DFT results

LaPtGeH (I4_1md, #109)
functional: PBE
formation energy: -0.82 eV per atom